Relaxed structures from a DFT study of interstitial C near the interface of SiO2 on 4H-SiC(1-100)

They can include metastable forms and reference structures, such as a clean host or a free molecule. Learned potentials proposed many of the starting structures, and made any amorphous part.

A periodic cell (C81H4O69Si112, charge -2), relaxed in r2SCAN:
266
Lattice="12.3112 0 0 0 10.0772 0 -0.1149 0.7693 25.09" pbc="T T T"
Si 4.485 5.304 0.131
C 4.563 7.22 0.109
Si 7.601 5.185 0.179
C 7.734 7.093 0.182
C 1.458 7.202 0.214
H 3.003 10.059 0.164
Si 1.435 5.308 0.304
Si 10.714 5.163 0.363
C 10.718 7.055 0.368
C 6.018 4.598 0.978
Si 6.123 7.801 1.012
Si 6.066 2.718 1.11
Si 2.996 2.803 1.12
C 9.122 4.569 1.131
Si 3.024 7.785 1.114
C 6.139 9.684 1.129
Si 9.162 2.726 1.225
Si 12.262 2.668 1.169
C 12.268 4.554 1.175
C 2.998 4.699 1.154
Si 9.189 7.776 1.2
Si 12.255 7.776 1.187
C 3.015 9.653 1.184
C 9.17 9.673 1.166
C 12.209 9.655 1.19
Si 1.474 0.213 2.047
Si 4.568 0.226 2.012
C 1.502 2.106 2.03
C 4.526 2.125 1.986
C 7.603 2.118 2.037
Si 7.641 0.234 2.066
Si 10.696 0.204 2.107
C 10.714 2.096 2.075
Si 6.038 5.239 2.788
C 6.093 7.144 2.775
Si 3.003 5.271 2.929
C 12.266 7.114 2.93
C 3.022 7.159 2.892
Si 9.133 5.241 2.961
Si 12.244 5.211 2.966
C 9.175 7.139 2.951
C 7.525 4.602 3.681
Si 7.595 7.819 3.738
Si 1.486 2.726 3.827
Si 4.547 2.737 3.79
Si 7.62 2.73 3.82
C 1.488 4.614 3.835
C 4.539 4.627 3.771
C 10.696 4.591 3.826
Si 1.489 7.758 3.825
Si 4.574 7.77 3.761
C 1.482 9.65 3.819
C 4.574 9.661 3.789
C 7.643 9.688 3.8
Si 10.712 2.719 3.857
Si 10.737 7.744 3.863
C 10.719 9.636 3.853
Si 3.031 0.201 4.699
Si 6.107 0.213 4.697
Si 12.26 0.193 4.737
C 3.026 2.098 4.697
C 6.083 2.101 4.674
C 9.17 2.093 4.723
C 12.264 2.092 4.721
Si 9.18 0.169 4.762
Si 7.36 5.393 5.37
C 7.45 7.274 5.438
Si 1.517 5.235 5.626
Si 4.535 5.241 5.57
Si 10.736 5.232 5.626
C 1.522 7.129 5.601
C 4.546 7.141 5.551
C 10.844 7.134 5.596
C 8.88 5.448 6.127
Si 6.128 2.719 6.446
C 6.043 4.596 6.426
Si 9.138 7.332 6.427
Si 6.066 7.815 6.438
Si 3.04 2.721 6.478
Si 12.278 2.719 6.506
C 0.037 4.601 6.508
C 3.049 4.603 6.492
Si -0.012 7.754 6.503
Si 3.044 7.756 6.472
C -0.011 9.629 6.506
C 3.043 9.647 6.48
C 9.202 9.572 6.5
C 6.099 9.68 6.478
Si 9.271 2.622 6.55
C 9.611 4.356 6.797
C 4.588 2.097 7.329
Si 7.691 10.234 7.349
C 10.807 2 7.445
C 1.512 2.083 7.372
C 7.656 2.062 7.351
Si 10.74 10.196 7.394
Si 1.506 10.273 7.38
Si 4.583 10.289 7.355
Si 6.17 5.238 8.188
C 6.169 7.13 8.213
Si -0.016 5.214 8.295
Si 3.08 5.222 8.278
C -0.009 7.114 8.302
C 3.082 7.119 8.266
C 9.264 7.071 8.341
Si 9.32 5.172 8.375
Si 1.512 2.696 9.138
Si 4.618 2.713 9.077
Si 7.686 2.701 9.105
C 7.68 4.585 9.096
Si 4.65 7.73 9.124
Si 7.721 7.729 9.134
C 4.612 9.616 9.121
C 7.699 9.617 9.144
Si 10.791 2.694 9.207
C 1.531 4.584 9.173
C 4.647 4.601 9.158
Si 1.535 7.736 9.155
Si 10.758 7.731 9.206
C 1.524 9.624 9.165
C 10.781 9.611 9.2
C 10.827 4.58 9.345
C 3.081 2.045 9.924
C 6.131 2.062 9.959
C 9.216 2.067 10.03
Si 3.082 10.224 10.008
Si 6.154 10.255 9.983
Si 9.236 10.258 10.039
C 0.026 2.082 10.142
Si -0.002 10.26 10.087
Si 7.679 5.226 10.839
Si 1.52 5.227 10.932
C 1.552 7.119 10.946
C 4.692 7.109 10.924
C 7.704 7.124 10.946
Si 4.683 5.215 10.966
C 10.756 7.135 11.044
Si 10.782 5.244 11.087
Si 3.066 2.694 11.616
Si 6.097 2.667 11.703
Si 9.234 2.68 11.794
C 3.075 4.582 11.761
C 9.154 4.559 11.801
Si 3.143 7.688 11.775
Si 0.009 7.756 11.833
Si 6.201 7.792 11.823
C 3.1 9.56 11.803
C 6.162 9.667 11.763
C 9.242 9.682 11.845
Si 0.022 2.747 11.947
C 6.235 4.54 11.861
Si 9.204 7.802 11.879
C 0.009 9.618 11.897
C 0.017 4.641 11.995
C 4.549 2.079 12.597
C 7.628 2.108 12.637
Si 4.62 10.266 12.65
C 1.647 2.042 12.665
C 10.76 2.079 12.727
Si 1.594 10.218 12.685
Si 7.672 10.32 12.668
Si 10.782 10.283 12.783
O 8.713 4.93 13.175
O 3.327 6.92 13.24
O 0.015 7.112 13.351
Si 7.168 4.434 13.518
Si 3.04 5.327 13.461
O 6.394 7.489 13.467
O 8.992 7.555 13.524
Si 0.156 5.511 13.646
H 10.679 2.464 13.752
O 7.321 2.822 13.896
O 2.162 2.508 13.972
Si 3.807 2.761 14.123
H 4.65 9.815 14.059
O 1.73 9.726 14.231
O 7.625 9.716 14.194
O 4.052 4.388 14.343
O 1.631 5.248 14.252
Si 7.668 8.086 14.328
O 10.83 9.818 14.369
O 11.426 5.121 14.825
O 6.665 5.107 14.873
O 4.236 2.068 15.501
O 2.799 7.75 15.74
Si 1.764 9.006 15.662
O 7.658 7.81 15.932
Si 11.192 9.412 15.89
O 0.243 8.525 15.985
Si 11.344 4.702 16.375
Si 6.114 5.162 16.379
O 11.023 3.115 16.456
O 5.081 6.415 16.456
O 9.963 8.683 16.62
O 11.516 0.627 16.795
Si 3.992 7.531 16.825
O 2.285 10.104 16.756
Si 4.205 2.838 16.919
O 5.486 3.796 16.986
O 2.952 3.849 17.088
O 10.126 5.469 17.095
O 4.63 9.029 17.104
O 0.45 4.94 17.164
Si 8.505 8.357 17.234
O 7.416 5.28 17.286
Si 11.69 2.044 17.467
O 0.928 2.429 17.733
Si 3.59 10.154 17.724
Si 1.537 3.929 17.841
O 4.175 1.577 17.948
Si 8.799 5.547 18.019
O 7.766 9.646 17.95
O 3.245 7.104 18.206
O 8.676 7.156 18.352
O 11.005 2.151 18.92
O 8.902 4.372 19.153
O 3.181 9.596 19.194
O 1.824 4.342 19.374
Si 3.328 8.013 19.549
Si 8.007 10.213 19.487
O 9.582 9.809 19.605
O 7.875 1.799 19.766
O 4.815 7.769 20.119
Si 8.549 3.258 20.314
O 11.686 8.169 20.309
Si 11.263 2.165 20.521
O 2.076 7.601 20.457
O 6.998 9.328 20.455
Si 10.665 9.381 20.727
Si 1.189 4.353 20.862
O 11.537 0.647 21.021
O 0.179 3.097 20.984
O 0.366 5.749 21.032
O 9.887 2.784 21.099
Si 0.595 7.357 21.054
Si 6.096 8.077 21.058
O 6.924 6.689 21.222
O 7.769 4.195 21.419
O 2.403 4.149 21.936
O 9.672 8.983 21.922
Si 7.797 5.665 22.152
O 9.238 6.445 22.311
O 0.589 7.927 22.547
O 5.45 8.359 22.501
Si 9.368 7.904 23.059
O 2.895 9.002 23.074
Si 2.693 4.526 23.488
Si 1.371 8.817 23.637
Si 4.432 8.957 23.59
O 4.034 5.453 23.705
O 7.312 5.486 23.691
O 0.731 10.329 23.669
O 4.946 10.518 23.696
O 7.625 0.925 23.843
O 10.469 0.893 23.875
O 1.4 5.433 23.886
O 7.982 8.247 23.87
H 10.663 5.526 24.037
O 10.639 8.143 24.035
Si 6.143 1.141 24.536
Si 11.952 1.057 24.572
Si 9.048 1.23 24.601
O 2.824 3.279 24.553
O 5.923 2.75 24.713
O 12.191 2.676 24.767
O 9.063 2.853 24.805

A periodic cell (C81H4O69Si112), relaxed in r2SCAN:
266
Lattice="12.3112 0 0 0 10.0772 0 -0.1149 0.7693 25.09" pbc="T T T"
Si 4.541 5.289 0.138
C 7.8 7.093 0.102
C 4.614 7.208 0.092
H 3.02 10.054 0.142
Si 7.64 5.182 0.157
C 1.488 7.193 0.192
Si 10.759 5.15 0.344
Si 1.485 5.301 0.285
C 10.761 7.042 0.355
Si 6.219 7.796 0.912
C 6.088 4.59 1.016
Si 6.107 2.713 1.102
Si 3.033 2.798 1.098
C 9.16 4.554 1.119
Si 3.054 7.775 1.063
C 6.18 9.678 1.105
Si 9.192 2.709 1.215
Si 12.303 2.662 1.152
C 0.001 4.547 1.165
C 3.042 4.69 1.153
Si 9.226 7.771 1.161
Si 12.296 7.769 1.172
C 3.046 9.645 1.163
C 12.243 9.649 1.182
C 9.202 9.667 1.161
Si 1.508 0.205 2.029
Si 4.603 0.236 1.964
C 1.538 2.099 2.022
C 4.561 2.117 1.967
Si 7.669 0.203 2.062
Si 10.731 0.198 2.086
C 7.636 2.1 2.051
C 10.75 2.093 2.066
C 6.247 7.139 2.653
Si 6.111 5.239 2.846
Si 3.058 5.248 2.925
Si 9.188 5.223 2.905
Si 12.294 5.211 2.942
C 0.002 7.113 2.938
C 3.064 7.146 2.855
C 9.234 7.12 2.923
Si 4.696 7.825 3.466
Si 1.523 2.717 3.812
Si 4.57 2.7 3.775
Si 7.65 2.717 3.817
Si 10.747 2.715 3.83
C 1.52 4.612 3.834
C 4.575 4.574 3.776
C 7.642 4.611 3.787
C 10.734 4.603 3.81
Si 7.679 7.743 3.764
Si 10.766 7.742 3.825
Si 1.545 7.757 3.821
C 1.508 9.641 3.813
C 7.675 9.629 3.825
C 10.744 9.632 3.846
C 4.607 9.67 3.752
Si 3.051 0.178 4.689
Si 6.131 0.181 4.689
Si 9.207 0.191 4.725
Si 12.286 0.195 4.721
C 3.049 2.072 4.695
C 6.115 2.076 4.686
C 9.2 2.091 4.712
C 12.288 2.094 4.71
C 5.06 6.905 4.962
Si 1.522 5.227 5.619
Si 4.673 5.168 5.618
Si 7.656 5.229 5.574
Si 10.742 5.232 5.595
C 1.512 7.131 5.621
C 7.69 7.127 5.58
C 10.75 7.124 5.604
C 4.438 6.979 6.175
Si 3.035 2.699 6.473
Si 6.136 2.686 6.466
Si 9.207 2.714 6.492
Si 12.273 2.723 6.489
C 3.049 4.575 6.493
C 6.171 4.554 6.494
C 9.207 4.605 6.48
C 12.272 4.611 6.5
Si 9.226 7.757 6.494
Si 12.269 7.752 6.511
C 6.115 9.612 6.477
C 9.212 9.641 6.502
C 12.273 9.641 6.502
C 3.02 9.672 6.5
Si 6.227 7.741 6.577
Si 2.917 7.818 6.662
C 4.588 2.077 7.333
C 1.482 2.095 7.374
C 7.668 2.069 7.363
C 10.746 2.1 7.402
Si 1.48 10.293 7.399
Si 4.579 10.263 7.37
Si 7.673 10.261 7.381
Si 10.744 10.28 7.404
Si 6.121 5.222 8.248
Si 3.044 5.239 8.285
Si 9.204 5.234 8.267
Si 12.258 5.235 8.291
C 6.169 7.119 8.324
C 9.206 7.132 8.277
C 12.26 7.131 8.306
C 2.986 7.136 8.399
Si 1.476 2.714 9.144
Si 4.586 2.714 9.087
Si 7.661 2.711 9.133
C 7.657 4.599 9.114
C 4.588 9.621 9.138
Si 10.745 2.725 9.197
C 1.481 4.599 9.166
C 4.6 4.607 9.175
C 10.722 4.616 9.219
Si 4.603 7.738 9.184
Si 1.465 7.758 9.236
Si 7.694 7.76 9.202
Si 10.721 7.759 9.2
C 1.481 9.646 9.182
C 7.677 9.642 9.161
C 10.747 9.649 9.187
C 3.045 2.059 9.925
C 6.103 2.078 9.97
C 9.192 2.088 10.036
Si 3.048 10.238 10.026
Si 6.122 10.271 10.01
C -0.026 2.111 10.127
Si -0.039 10.287 10.108
Si 9.212 10.285 10.065
Si 1.471 5.246 10.938
Si 7.646 5.239 10.861
Si 4.64 5.228 10.996
Si 10.712 5.266 11.03
C 1.486 7.137 11
C 4.656 7.121 10.964
C 7.684 7.138 10.974
C 10.702 7.161 11.012
Si 3.028 2.71 11.624
Si 6.061 2.684 11.725
Si 9.203 2.694 11.81
C 3.026 4.598 11.761
C 9.118 4.568 11.79
Si 3.098 7.706 11.809
C 3.065 9.578 11.812
C 6.131 9.682 11.779
Si -0.026 2.766 11.946
C 6.202 4.556 11.871
C -0.056 4.658 11.943
Si -0.055 7.775 11.857
Si 6.168 7.807 11.858
Si 9.173 7.824 11.906
C -0.034 9.639 11.907
C 9.214 9.702 11.857
C 4.508 2.098 12.601
C 7.596 2.122 12.644
C 1.603 2.06 12.663
C 10.725 2.099 12.737
Si 1.558 10.234 12.706
Si 4.584 10.285 12.668
Si 7.641 10.335 12.693
Si 10.751 10.306 12.815
O 8.696 4.952 13.163
O 3.281 6.933 13.26
O 12.19 7.113 13.357
Si 7.152 4.454 13.536
Si 2.981 5.342 13.47
O 6.377 7.501 13.486
O 8.973 7.573 13.539
Si 0.063 5.512 13.63
H 10.652 2.494 13.76
O 7.303 2.841 13.898
O 2.117 2.532 13.964
Si 3.762 2.78 14.136
H 4.62 9.829 14.073
O 1.549 5.26 14.207
O 1.715 9.73 14.238
O 7.601 9.727 14.21
O 3.998 4.408 14.341
Si 7.65 8.097 14.36
O 10.814 9.838 14.386
O 11.362 5.07 14.803
O 6.655 5.128 14.882
O 4.208 2.075 15.494
O 2.792 7.748 15.744
Si 1.756 9.004 15.679
Si 11.183 9.404 15.908
O 7.64 7.808 15.95
O 0.234 8.518 15.973
Si 11.319 4.674 16.368
Si 6.109 5.167 16.398
O 11.006 3.086 16.451
O 5.079 6.419 16.451
O 9.955 8.651 16.606
O 11.501 0.603 16.83
Si 3.993 7.536 16.825
O 2.276 10.098 16.77
Si 4.196 2.842 16.921
O 5.483 3.79 16.97
O 2.949 3.862 17.068
O 0.438 4.926 17.128
O 10.113 5.454 17.087
O 4.628 9.038 17.087
O 7.412 5.273 17.302
Si 8.507 8.343 17.251
Si 11.693 2.034 17.471
O 0.936 2.419 17.695
Si 3.592 10.154 17.73
Si 1.529 3.925 17.816
O 4.167 1.581 17.944
Si 8.8 5.533 18.03
O 7.784 9.64 17.96
O 3.265 7.105 18.211
O 8.68 7.143 18.364
O 11.037 2.177 18.932
O 8.919 4.362 19.162
O 3.211 9.59 19.203
O 1.818 4.331 19.351
Si 8.054 10.208 19.489
Si 3.38 8.008 19.553
O 9.634 9.806 19.583
O 7.915 1.785 19.772
O 4.879 7.771 20.101
Si 8.584 3.24 20.319
O 11.772 8.177 20.251
Si 11.301 2.169 20.531
O 2.155 7.579 20.491
O 7.066 9.318 20.474
Si 10.739 9.375 20.679
Si 1.22 4.349 20.851
O 11.589 0.645 21.008
O 0.213 3.096 21.015
O 0.405 5.749 21.029
Si 0.651 7.352 21.026
Si 6.155 8.067 21.046
O 9.921 2.774 21.116
O 6.979 6.679 21.226
O 7.796 4.167 21.429
O 2.454 4.154 21.915
O 9.773 8.938 21.886
Si 7.842 5.64 22.14
O 9.301 6.393 22.307
O 0.61 7.931 22.522
O 5.499 8.349 22.492
Si 9.456 7.865 23.013
O 2.929 8.992 23.07
Si 2.748 4.514 23.464
Si 1.398 8.81 23.604
Si 4.47 8.947 23.56
O 4.101 5.42 23.722
O 7.351 5.467 23.687
O 0.772 10.326 23.666
O 4.975 10.512 23.691
O 7.659 0.911 23.826
O 8.07 8.232 23.814
O 10.501 0.876 23.871
O 1.459 5.428 23.875
H 10.698 5.493 24.027
O 10.706 8.115 24.024
Si 6.179 1.145 24.509
O 2.855 3.267 24.542
Si 11.987 1.05 24.552
Si 9.077 1.218 24.581
O 5.971 2.753 24.706
O -0.093 2.668 24.76
O 9.089 2.839 24.802

A periodic cell (C81H4O69Si112, charge -2), relaxed in r2SCAN:
266
Lattice="12.3112 0 0 0 10.0772 0 -0.1149 0.7693 25.09" pbc="T T T"
C 7.785 7.093 0.105
C 4.599 7.208 0.096
H 3 10.056 0.138
Si 7.626 5.183 0.176
Si 4.532 5.29 0.153
C 1.472 7.195 0.192
Si 1.472 5.303 0.293
Si 10.742 5.151 0.36
C 10.746 7.042 0.364
Si 6.207 7.793 0.932
C 6.075 4.587 1.019
Si 6.092 2.712 1.112
Si 3.023 2.799 1.109
C 9.147 4.553 1.127
Si 3.04 7.775 1.085
C 6.166 9.677 1.111
Si 9.175 2.707 1.228
Si 12.29 2.66 1.162
C 12.299 4.546 1.165
C 3.027 4.691 1.152
Si 9.207 7.766 1.183
Si 12.281 7.766 1.183
C 3.029 9.646 1.156
C 12.227 9.647 1.186
C 9.188 9.663 1.171
Si 1.498 0.202 2.037
Si 4.583 0.233 1.976
C 1.525 2.098 2.023
C 4.547 2.116 1.964
Si 7.651 0.193 2.083
Si 10.716 0.193 2.1
C 7.623 2.095 2.057
C 10.737 2.091 2.071
C 6.242 7.131 2.647
Si 9.171 5.229 2.922
Si 3.056 5.258 2.936
Si 6.09 5.253 2.877
C -0.013 7.111 2.939
C 9.215 7.122 2.936
C 3.046 7.153 2.851
Si 12.285 5.212 2.952
Si 4.69 7.8 3.53
C 4.582 9.674 3.739
Si 1.516 2.718 3.819
Si 4.559 2.714 3.781
Si 7.632 2.721 3.829
Si 10.734 2.713 3.841
C 1.51 4.61 3.832
C 4.562 4.578 3.78
C 7.634 4.612 3.796
C 10.725 4.601 3.815
Si 7.634 7.723 3.83
Si 10.751 7.735 3.837
Si 1.538 7.753 3.827
C 1.493 9.639 3.812
C 7.66 9.621 3.836
C 10.732 9.628 3.853
Si 3.043 0.174 4.689
Si 6.108 0.165 4.697
Si 9.19 0.181 4.735
Si 12.278 0.189 4.726
C 3.038 2.07 4.692
C 6.1 2.074 4.681
C 9.19 2.085 4.715
C 12.278 2.091 4.713
C 5.206 7.011 4.975
Si 1.525 5.229 5.623
Si 10.74 5.232 5.605
Si 4.656 5.301 5.598
Si 7.655 5.252 5.591
C 1.498 7.131 5.616
C 7.777 7.12 5.63
C 10.774 7.121 5.612
C 4.445 7.008 6.287
Si 3.033 2.708 6.468
Si 6.121 2.707 6.455
Si 9.201 2.709 6.496
Si 12.273 2.72 6.493
C 3.042 4.568 6.484
C 6.153 4.571 6.48
C 9.213 4.592 6.487
C 12.27 4.605 6.502
Si -0.03 7.746 6.505
Si 6.141 7.71 6.46
Si 9.252 7.743 6.509
C 6.12 9.618 6.47
C 9.219 9.636 6.512
C 12.271 9.637 6.506
C 3.009 9.659 6.492
Si 2.937 7.781 6.646
C 4.582 2.07 7.325
Si 4.585 10.24 7.345
C 1.48 2.086 7.374
C 7.661 2.067 7.357
C 10.747 2.094 7.406
Si 7.658 10.247 7.365
Si 1.487 10.284 7.387
Si 10.745 10.274 7.402
Si 6.132 5.25 8.225
Si 3.056 5.243 8.259
Si 9.211 5.231 8.265
Si 12.268 5.231 8.288
C -0.038 7.126 8.311
C 6.226 7.122 8.324
C 9.238 7.124 8.297
C 2.983 7.129 8.415
Si 1.483 2.709 9.133
Si 4.593 2.714 9.065
Si 7.664 2.709 9.117
C 7.665 4.591 9.11
Si 4.639 7.722 9.126
C 4.597 9.613 9.125
Si 10.75 2.721 9.193
C 1.49 4.592 9.164
C 4.61 4.605 9.164
C 10.732 4.609 9.224
Si 7.708 7.747 9.193
Si 1.478 7.752 9.234
Si 10.737 7.752 9.203
C 1.486 9.641 9.181
C 7.69 9.636 9.16
C 10.757 9.643 9.193
C 3.053 2.051 9.917
C 6.108 2.072 9.961
C 9.197 2.082 10.034
Si 3.063 10.227 10.005
Si 6.129 10.261 9.989
C -0.019 2.106 10.127
Si -0.029 10.282 10.098
Si 9.216 10.278 10.055
Si 7.658 5.239 10.845
Si 1.483 5.242 10.925
C 4.671 7.119 10.949
Si 4.651 5.23 10.969
Si 10.721 5.263 11.025
C 1.496 7.132 11.008
C 7.709 7.135 10.988
C 10.72 7.156 11.025
Si 3.038 2.706 11.606
Si 6.071 2.681 11.704
Si 9.21 2.691 11.797
C 3.038 4.593 11.754
C 9.127 4.565 11.788
Si 3.118 7.698 11.79
Si 6.181 7.799 11.841
C 3.076 9.572 11.805
C 6.142 9.677 11.772
Si -0.017 2.761 11.934
C 6.211 4.553 11.862
C -0.044 4.653 11.944
Si -0.04 7.768 11.859
Si 9.187 7.817 11.908
C -0.024 9.634 11.909
C 9.224 9.698 11.86
C 4.519 2.094 12.592
C 7.603 2.12 12.638
C 1.614 2.057 12.654
C 10.733 2.097 12.732
Si 1.571 10.231 12.688
Si 4.595 10.28 12.651
Si 7.648 10.332 12.68
Si 10.759 10.305 12.803
O 8.705 4.948 13.165
O 3.294 6.93 13.257
O 12.207 7.111 13.369
Si 7.157 4.451 13.514
Si 2.994 5.338 13.453
O 6.388 7.502 13.486
Si 0.082 5.508 13.618
O 8.995 7.579 13.556
H 10.659 2.494 13.754
O 7.31 2.84 13.895
O 2.127 2.522 13.962
Si 3.772 2.777 14.116
H 4.627 9.834 14.062
O 1.565 5.255 14.206
O 1.719 9.736 14.233
O 7.609 9.732 14.208
O 4.005 4.404 14.341
Si 7.659 8.102 14.348
O 10.823 9.851 14.39
O 11.382 5.07 14.805
O 6.664 5.12 14.873
O 4.21 2.077 15.487
O 2.794 7.753 15.741
Si 1.761 9.01 15.664
O 7.644 7.817 15.948
Si 11.188 9.41 15.902
O 0.241 8.526 15.981
Si 11.327 4.675 16.362
Si 6.114 5.167 16.379
O 5.084 6.421 16.446
O 11.014 3.087 16.454
O 9.964 8.658 16.613
O 11.503 0.603 16.841
Si 3.998 7.539 16.814
O 2.282 10.102 16.762
Si 4.198 2.845 16.906
O 5.483 3.796 16.968
O 2.95 3.862 17.075
O 0.438 4.925 17.142
O 10.116 5.45 17.083
O 4.635 9.04 17.081
Si 8.51 8.347 17.244
O 7.41 5.276 17.297
Si 11.696 2.035 17.475
O 0.94 2.419 17.706
Si 3.598 10.158 17.718
Si 1.532 3.925 17.825
O 4.174 1.585 17.935
Si 8.8 5.534 18.022
O 7.789 9.64 17.965
O 3.27 7.11 18.204
O 8.685 7.144 18.357
O 11.037 2.185 18.934
O 8.916 4.361 19.154
O 3.216 9.596 19.193
O 1.823 4.33 19.359
Si 3.384 8.014 19.547
Si 8.053 10.207 19.497
O 9.634 9.814 19.59
O 7.912 1.788 19.773
O 4.885 7.777 20.086
O 11.776 8.189 20.242
Si 8.577 3.247 20.321
Si 11.298 2.177 20.535
O 2.156 7.586 20.478
O 7.064 9.319 20.478
Si 10.74 9.378 20.688
Si 1.221 4.359 20.861
O 11.588 0.653 21.007
O 0.206 3.109 21.013
O 0.405 5.761 21.017
Si 0.653 7.365 21.028
O 9.916 2.782 21.113
Si 6.146 8.07 21.059
O 6.967 6.679 21.229
O 7.788 4.177 21.421
O 2.449 4.164 21.922
O 9.775 8.932 21.885
Si 7.837 5.647 22.152
O 9.297 6.4 22.287
O 0.608 7.947 22.514
O 5.47 8.352 22.486
Si 9.451 7.863 23.023
O 2.916 9.002 23.07
Si 2.738 4.524 23.483
Si 1.388 8.816 23.621
Si 4.455 8.949 23.581
O 4.091 5.427 23.722
O 7.355 5.467 23.691
O 0.75 10.329 23.663
O 4.973 10.511 23.686
O 7.65 0.908 23.831
O 8.059 8.219 23.804
O 10.484 0.874 23.875
O 1.445 5.438 23.871
H 10.678 5.503 24.037
O 10.699 8.112 24.027
Si 6.169 1.141 24.527
O 2.838 3.269 24.542
Si 11.969 1.048 24.567
Si 9.063 1.214 24.601
O 5.964 2.751 24.707
O -0.11 2.667 24.762
O 9.078 2.837 24.809
